Simulation summary

Within DFT-PBEsol, Ru₇Co in Amm2 (+1% uniaxial strain along [001], other dimensions held) is found to have a density of states within about 0.2 eV of the Fermi level of 0.960 states/eV per atom, an energy relative to the unstrained cell of 2.159 meV/atom and a uniaxial stress, positive in tension of 5.604 GPa. Within PBE+D3(BJ), AgIn₂Sn₂ in I4/mmm (-1% uniaxial strain along [110]) is found to have a density of states within about 0.2 eV of the Fermi level of 0.411 states/eV per atom. Hf₂Ge in I4/mcm (+3% biaxial strain in the (100) plane) was studied in DFT-r2SCAN, where its density of states within about 0.2 eV of the Fermi level equals 0.391 states/eV per atom and its mean in-plane stress, positive in tension equals 8.021 GPa. InAlPSb in P3m1 was studied in DFT (LDA), where its density of states within about 0.2 eV of the Fermi level equals 0.084 states/eV per atom. Within WC, Ta₂Ag in I4/mcm (on the lattice of Ta2Ni) is found to have a density of states within about 0.2 eV of the Fermi level of 0.630 states/eV per atom. Within DFT-r2SCAN, CuCd₄P₃ in P6̄m2 (at 1 GPa) is found to have a density of states within about 0.2 eV of the Fermi level of 0.252 states/eV per atom. A 2D form of NbSnSe₂Te₂ was studied in DFT-PBE, where its density of states within about 0.2 eV of the Fermi level equals 0.448 states/eV per atom. Within DFT (LDA), MgAl in R-3m is found to have a density of states within about 0.2 eV of the Fermi level of 0.411 states/eV per atom and a mean Fermi velocity of 11.66 10⁵ m/s. PtPd₂CoSi₄ in Pm was studied in DFT-PBE, where its density of states within about 0.2 eV of the Fermi level equals 0.303 states/eV per atom. Ni2InSb in Immm (at 2 GPa) was studied in RPBE, where its density of states within about 0.2 eV of the Fermi level equals 0.556 states/eV per atom and its mean Fermi velocity equals 4.527 10⁵ m/s. AlMoN₂ in P3̄m1 was studied in vdW-DF-C09, where its density of states within about 0.2 eV of the Fermi level equals 0.285 states/eV per atom and its mean Fermi velocity equals 6.466 10⁵ m/s. ZrCr₂N₃ in P3̄m1 was studied in DFT-PBEsol, where its density of states within about 0.2 eV of the Fermi level equals 0.377 states/eV per atom and its spin polarisation near the Fermi level equals 18.13 %.